DFT results

| compound | space group | method | electronic density of states near the Fermi level (within about 0.4 eV) [states/eV per atom] | VRH shear modulus G [GPa] | Young's modulus (Voigt–Reuss–Hill average) [GPa] | highest Γ-point phonon frequency of the simulation cell [cm-1] | ΔE_mix vs. F-43m TaMnCoGa and F-43m NbMnCoGa [meV/atom] | Hill-averaged Poisson ratio |
|---|---|---|---|---|---|---|---|---|
| TaNb2Mn3Co3Ga3 | Imm2, orthorhombic | DFT-PBEsol | 0.564 | 110.1 | 284.7 | 288.9 | -0.223 | 0.293 |